MS-B86bl predicts that the (1 1 0) Al5Co2IrNi2 surface (space group P4mm, #99) (8.2 Å thick) has a DOS near E_F (about ±0.2 eV) of 0.428 states/eV per atom, a spin polarization near the Fermi level of 17.66 % and a highest spin magnetic moment among all atomic sites of 1.069 Bohr magnetons.

HSEsol predicts that the (1 0 0) AgAuMn surface (space group I4mm, #107) (6.6 Å thick) has a DOS near E_F (about ±0.2 eV) of 0.341 states/eV per atom, a spin polarization near the Fermi level of -35.26 % and a highest spin magnetic moment among all atomic sites of 4.555 Bohr magnetons.

r²SCAN gives CaGePt (space group P-62m, #189) a DOS near E_F (about ±0.2 eV) of 0.375 states/eV per atom.

HISS predicts that Au (space group Im-3m, #229) has a DOS near E_F (about ±0.2 eV) of 0.227 states/eV per atom and an average Fermi velocity of 17.28 10⁵ m/s.

GGA-PBEsol predicts that the (0 0 1) GeTe4Y5 surface (space group I4/m, #87) (6.0 Å thick) has a DOS near E_F (about ±0.2 eV) of 0.548 states/eV per atom.

mTASK gives the (001) surface of W2Mo (space group Cmcm) (11.1 Å film) a DOS near E_F (about ±0.2 eV) of 0.498 states/eV per atom.

DFT-LDA gives the (1 1 0) AuCu4 surface (space group I4/m, #87) (12.4 Å thick) a DOS near E_F (about ±0.2 eV) of 0.332 states/eV per atom.

optB88-vdW gives PtPd8 (space group I4/mmm) a DOS near E_F (about ±0.2 eV) of 2.124 states/eV per atom.

r²SCAN gives the (0 0 1) SbSe8V4 surface (space group F-43m, #216) (5.1 Å thick) a DOS near E_F (about ±0.2 eV) of 0.262 states/eV per atom, a spin polarization near the Fermi level of 66.21 % and a highest spin magnetic moment among all atomic sites of 1.907 Bohr magnetons.

HSE predicts that the (0 0 1) Ge2La3Ni3 surface (space group Cmcm, #63) (7.9 Å thick) has a DOS near E_F (about ±0.2 eV) of 0.562 states/eV per atom.

DFT-LDA predicts that the (10-10) Al2Sc surface (space group P63/mmc, #194) (13.8 Å thick) has a DOS near E_F (about ±0.2 eV) of 0.741 states/eV per atom.

r2SCAN+D3(BJ) gives YPdBC (space group P4/nmm) a DOS near E_F (about ±0.2 eV) of 0.190 states/eV per atom.

TM gives KMnTe2 (space group I-4m2, #119) a DOS near E_F (about ±0.2 eV) of 0.389 states/eV per atom, an average Fermi velocity of 4.195 10⁵ m/s, a spin polarization near the Fermi level of 100 % and a highest spin magnetic moment among all atomic sites of 3.858 Bohr magnetons.

GGA-PBEsol gives a (001) surface slab of GeTi (≈9 Å thick, Ti → Zr substitution at the outermost Ti sites) a DOS near E_F (about ±0.2 eV) of 0.383 states/eV per atom.

vdW-DF2 predicts that the (001) surface of Sc6Ru5Ag (space group Immm) (13.5 Å film) has a DOS near E_F (about ±0.2 eV) of 0.689 states/eV per atom.

SOGGA gives the (0 1 0) C2SiTa surface (space group Cm, #8) (8.1 Å thick) a DOS near E_F (about ±0.2 eV) of 0.405 states/eV per atom.

r²SCAN predicts that the (1 1 0) CoFeNiPd surface (space group P4mm, #99) (3.6 Å thick) has a DOS near E_F (about ±0.2 eV) of 0.685 states/eV per atom and a highest spin magnetic moment among all atomic sites of 3.227 Bohr magnetons.

DFT-LDA gives a (110) surface slab of MgScY2 (≈7 Å thick, Mg → Al substitution at the outermost Mg sites) a DOS near E_F (about ±0.2 eV) of 1.555 states/eV per atom.

mTASK gives the (1 1 0) MoTi5 surface (space group P-1, #2) (10.5 Å thick) a DOS near E_F (about ±0.2 eV) of 1.169 states/eV per atom.

vdW-DF gives Br6K2Ru (space group C2/m, #12) a DOS near E_F (about ±0.2 eV) of 0.668 states/eV per atom, a spin polarization near the Fermi level of -99.94 % and a highest spin magnetic moment among all atomic sites of 1.345 Bohr magnetons.

BEEF-vdW gives the (10-10) surface of NiWP2 (space group P63/mmc) (14.4 Å film) a DOS near E_F (about ±0.2 eV) of 0.446 states/eV per atom.

optB88-vdW gives the (1 1 0) Sb3Se2Te2 surface (space group C2/m, #12) (12.2 Å thick) a DOS near E_F (about ±0.2 eV) of 0.275 states/eV per atom.

DFT-LDA predicts that the (1 0 0) BCuSc surface (space group Cmcm, #63) (5.1 Å thick) (remark: doubtful) has a DOS near E_F (about ±0.2 eV) of 0.601 states/eV per atom.

r²SCAN predicts that the (1 1 0) AgCu5Zn4 surface (space group P4/mmm, #123) (6.2 Å thick) (remark: doubtful: the cells may differ in a second way, such as a distortion that only some of them made, so their differences needn't come from the stated change) has a DOS near E_F (about ±0.2 eV) of 0.305 states/eV per atom.